Hf2Zr2C [P4/mmm], 1 + 1 superlattice by BEEF-vdW => average volume per atom 19.4 Å³ per atom
NbVTe4 [P-3m1, no. 164], (1+1) SL by HSE06+D3(BJ) => net spin moment 0.29 μ_B/atom
ZrSnGe2O8 [Cmmm, no. 65], (2+2) SL by HSE06 => mean Zr–neighbor distance (6 nearest neighbors) 2.070 Å
Lu2H2ClI3 [P3m1, no. 156] by r2SCAN+D3(BJ) => E_f -1.59 eV per atom
RbAuC2 [P4_2/mmc, no. 131] by PBEsol => conduction-band effective mass 0.31 m_e
CsScO2 [R-3m] by PBEsol => volumetric mass density 5.517 g cm⁻³, average nearest-neighbor distance 2.379 Å, a-axis length 3.312 Å, unit cell dimension c 19.94 Å, mean Sc–neighbor distance (6 nearest neighbors) 2.180 Å
ordered Ba0.5Sr0.5Zn2Bi2 [P4/mmm, no. 123], (1+1) SL by r2SCAN => average volume per atom 27.9 Å³ per atom
Ta4ReWMnCr [Pmm2, no. 25], (1+1) SL by LDA => DOS within ~0.4 eV of E_F 0.606 states/eV per atom
AlInSe2 [P4/mmm], 1 + 1 superlattice by HSE06 => DOS within ~0.4 eV of E_F 0.377 states/eV per atom
wurtzite GaP by HSE06 => Voigt–Reuss–Hill shear modulus 57.09 GPa, VRH Young's modulus 141.1 GPa, elastic stiffness constant C11 172.7 GPa, elastic stiffness constant C12 55.27 GPa, elastic stiffness constant C13 36.90 GPa, elastic stiffness constant C33 196.8 GPa [experiment: GaP (F-43m): shear modulus 56 GPa (polycrystal, 298 K), Young's modulus 140 GPa]
Hf2Ni3CuGa2 [P3m1, no. 156] by r2SCAN => a-axis length 4.070 Å, unit cell dimension c 7.957 Å, volumetric mass density 10.71 g cm⁻³, average nearest-neighbor distance 2.489 Å, mean Hf–neighbor distance (14 nearest neighbors) 2.854 Å
CaCoAuSiGe [P-4m2, no. 115], (2+2) SL by PET-OMat-S (machine-learned potential) => bulk modulus 85 GPa